Formula; Space group; Case; Method; Remark; Result
β-Si3N4; P6_3/m; Zn_Si defect, charge 0, spin 1, about Cs symmetry, nucleus: N with 2 Si at 1.73 Å and 1 Zn at 1.99 Å, 3.05 Å from the atom with the most spin; DD-PBE0 on HSE06 geometries; -; "isotropic hyperfine parameter A_iso of ¹⁴N 11.4 MHz; ¹⁴N anisotropic hyperfine constant b (A∥ = a + 2b) 17.1 MHz; ¹⁴N quadrupole coupling constant e²qQ/h 4.27 MHz; atomic spin population (Voronoi partitioning) 0.709 electrons"
GaN; -; Ga_N defect, charge 0, spin 1, about C3v symmetry, nucleus: N with 4 Ga at 1.92 to 1.97 Å, 3.39 Å from the atom with the most spin, mean of 3 alike; PBEsol on HSE06 geometries; -; "isotropic hyperfine parameter A_iso of ¹⁴N 2.99 MHz; ¹⁴N anisotropic hyperfine constant b (A∥ = a + 2b) 0.94 MHz; atomic spin population (Voronoi partitioning) 0.035 electrons"
AlN; -; Al_i defect, charge 0, spin 1/2, about Cs symmetry, nucleus: N with 5 Al at 1.85 to 2.11 Å, 3.26 Å from the atom with the most spin; PBEsol on HSE06 geometries; -; "isotropic hyperfine parameter A_iso of ¹⁴N 28.8 MHz; ¹⁴N anisotropic hyperfine constant b (A∥ = a + 2b) 2.61 MHz; ¹⁴N quadrupole coupling constant e²qQ/h -1.66 MHz; atomic spin population (Voronoi partitioning) 0.065 electrons"
sinoite (Si2N2O); -; Va_O defect, charge -1, spin 1/2, about C1 symmetry, nucleus: N with 3 Si at 1.71 to 1.84 Å, 1.84 Å from the atom with the most spin; r2SCAN on HSE06 geometries; in a test radical the isotropic part was over 25% off the all-electron value; "isotropic hyperfine parameter A_iso of ¹⁴N 30.5 MHz; ¹⁴N anisotropic hyperfine constant b (A∥ = a + 2b) 1.25 MHz"
BN; F-43m; C_B defect, charge 0, spin 1/2, about C3v symmetry, nucleus: N with 3 B at 1.49 Å, 2.04 Å from the atom with the most spin; PBEsol on HSE06 geometries; this charge is never the stable one; "isotropic hyperfine parameter A_iso of ¹⁴N 69.6 MHz; ¹⁴N anisotropic hyperfine constant b (A∥ = a + 2b) 9.28 MHz; ¹⁴N quadrupole coupling constant e²qQ/h -0.78 MHz; atomic spin population (Voronoi partitioning) 0.173 electrons"